{"formula": "F segregated at the Σ9 (221)[1-10] symmetric tilt grain boundary in fcc Ir", "case": "substituting for Ir 0.6 Å from the boundary plane, one solute atom per 0.89 nm²", "xc": "DFT (r2SCAN)", "remark": "this method missed its lab check", "energy of the segregated solute minus that of the solute on a substitutional site in bulk Ir [eV]": -1.25}
{"formula": "interfacial F at coincident Ir(111)/TiN(001)", "case": "substituting on the most open Ir site, one solute atom per 1.02 nm², matched at 16:11 surface cells, rotated by 4.3°, TiN strained by 3.6% and 0.3%", "xc": "DFT (r2SCAN)", "remark": "not checked against measurements; an idealized interface, with no sites tried inside the TiN", "energy of the segregated solute minus that of the solute on a substitutional site in bulk Ir [eV]": -0.49}